Simulation summary

When TaPtSe₃Te (#8) (-1% equibiaxial strain in (100)) is calculated with r²SCAN+D3(BJ), the longest Ta bond length in the first coordination shell is 3.043 Å and the strain component in the direction normal to (100) is 1.010 %. We ran r²SCAN on TaTiSi₄ (tantalum titanium silicide) (#13) (+1.5% equibiaxial strain in (100)) and found that its longest Ta bond length in the first coordination shell is 3.303 Å and its strain component in the direction normal to (100) is -0.664 %. When ordered Ta₀.₅Nb₀.₅Pd₃ (#11) (at a pressure of 8 GPa) is calculated with r²SCAN, the longest Ta bond length in the first coordination shell is 2.794 Å and the relative volume change is -3.274 %. We ran r²SCAN on the Ta-W compound Ta₂W₅ (#12) (+2% equibiaxial strain in (001)) and found that its longest Ta bond length in the first coordination shell is 3.257 Å and its strain component in the direction normal to (001) is -1.586 %. When HfTa₄C₃N (#8) (uniaxial [100] strain of +1%) is calculated with r²SCAN, the longest Ta bond length in the first coordination shell is 2.277 Å and the strain averaged over the two transverse directions is -0.244 %. When In₆TaVO₈ (indium tantalum vanadium oxide) (#25) (-0.8% equibiaxial strain in (001)) is calculated with HSE06, the longest Ta bond length in the first coordination shell is 1.866 Å and the strain component in the direction normal to (001) is 1.171 %. We ran HSE06+D3 on ScTaS₄ (scandium tantalum sulfide) (#10) (+2.4% equibiaxial strain in (100)) and found that its longest Ta bond length in the first coordination shell is 2.481 Å and its strain component in the direction normal to (100) is -0.875 %. When TaTi3C2Ge2 (Pmm2) (-0.8% uniaxial strain along [001]) is calculated with r²SCAN, the longest Ta bond length in the first coordination shell is 2.233 Å and the strain averaged over the two transverse directions is 0.173 %. We ran r²SCAN+D3(BJ) on HfTaSnSe6 (Cm) (at 1.5 GPa) and found that its longest Ta bond length in the first coordination shell is 2.604 Å and its relative volume change is -4.221 %. When Ta2SnO6 (C2/c) (at 10 GPa) is calculated with HSE06, the longest Ta bond length in the first coordination shell is 2.103 Å and the relative volume change is -7.289 %. When ordered Hf₀.₇₅Ti₀.₂₅TaSi (#38) (+1% equibiaxial strain in (001)) is calculated with r²SCAN, the longest Ta bond length in the first coordination shell is 3.373 Å and the strain component in the direction normal to (001) is -0.561 %. We ran r²SCAN on ordered Ta₁.₅Nb₁.₅W (#44) (at a pressure of 4 GPa) and found that its longest Ta bond length in the first coordination shell is 3.315 Å and its relative volume change is -1.777 %. We ran r²SCAN+D3(BJ) on Ta₂PdS₆ (tantalum palladium sulfide) (#12) (+0.75% equibiaxial strain in (001)) and found that its longest Ta bond length in the first coordination shell is 2.599 Å and its strain component in the direction normal to (001) is -0.186 %. When Ta₂WSnS₈ (tantalum tungsten tin sulfide) (#8) (at a pressure of 4 GPa) is calculated with r²SCAN+D3(BJ), the longest Ta bond length in the first coordination shell is 2.478 Å and the relative volume change is -7.064 %. We ran r²SCAN on YTaO₄ (yttrium tantalum oxide) (#36) (uniaxial [001] strain of -3%) and found that its longest Ta bond length in the first coordination shell is 2.104 Å and its strain averaged over the two transverse directions is 0.730 %. When PtTa₂S₄Se₂ (#12) (at a pressure of 1.5 GPa) is calculated with r²SCAN+D3(BJ), the longest Ta bond length in the first coordination shell is 2.610 Å and the relative volume change is -3.467 %.